With RPBE, we obtain for WC in P-6m2 (WC-type structure, in compression along [10-10], other stresses relaxed) (remark: past the first instability in r2SCAN) a true stress in compression at 16% strain of 99.9 GPa, a true stress in compression at 16.5% strain of 98.4 GPa, a true stress in compression at 17% strain of 97.9 GPa and a true stress in compression at 18% strain of 86.7 GPa.